crystal; space group; case; method; remark; result
YPdNiIn; F-43m, cubic; -; PBEsol; -; "near-Fermi-level density of states (DOS, window half-width ≈ 0.2 eV) 0.589 states/eV per atom; mean magnitude of the group velocity on the Fermi surface 5.559 10⁵ m/s; polycrystalline shear modulus in the Voigt-Reuss-Hill approximation 36.37 GPa; polycrystalline Young's modulus (Hill) 98.90 GPa; second-order elastic constant C11 157.1 GPa; second-order elastic constant C12 97.48 GPa"
In3Te4; R-3m, rhombohedral; scandium on the indium site (site 1 of 2), 16.7% Sc-doped; rVV10; -; near-Fermi-level density of states (DOS, window half-width ≈ 0.4 eV) 0.369 states/eV per atom
Ga6Te3SeS2; Cm; -; HSE12s; -; theoretical minimum vertical band gap 1.797 eV
Cd7SnS2Se6; Cm, monoclinic; neutral vacancy on the selenium sublattice (site 6 of 6), 32-atom supercell, referenced to the pure elements; HSE06; doubtful: it includes the strain energy of another functional's geometry; formation energy 2.61 eV
MgMn2Cl6; C2/m, monoclinic; atomically thin sheet, thickness of 2 layers; rVV10; not the ground state; largest on-site spin moment 4.490 Bohr magnetons
Y2OsNiSi2Ge2; Pm, monoclinic; -; PBEsol; -; atomic volume 17.5 A^3/atom
CaC6; R-3m, rhombohedral; zirconium on the calcium site, sublattice concentration 1/8; MS-B86bl; -; near-Fermi-level density of states (DOS, window half-width ≈ 0.4 eV) 0.177 states/eV per atom
Cu8Al3; C2/m, monoclinic; (100) surface, 4.0 Å thick layer; r²SCAN+D3(BJ); doubtful; near-Fermi-level density of states (DOS, window half-width ≈ 0.2 eV) 0.404 states/eV per atom
Rb2CaCl2I2; I4/mmm, tetragonal; (100) surface, 8.0 Å thick layer; HSE06; -; E_vac − E_VBM 5.94 eV
TaNb2MoGe8; Pm, monoclinic; neutral tantalum self-interstitial, 24-atom supercell; r2SCAN; -; near-Fermi-level density of states (DOS, window half-width ≈ 0.4 eV) 0.223 states/eV per atom
AuCu3-type UTl3; -; lanthanum on the uranium site, sublattice concentration 1/8; HSE06; -; "near-Fermi-level density of states (DOS, window half-width ≈ 0.4 eV) 0.397 states/eV per atom; degree of spin polarisation around E_F 3.94 %; total magnetic moment per cell 3.344 Bohr magnetons; largest on-site spin moment 2.838 Bohr magnetons"
Co2Ni; I41/amd, tetragonal; (001) surface, 10.3 Å thick layer; r2SCAN; doubtful; degree of spin polarisation around E_F -66.77 %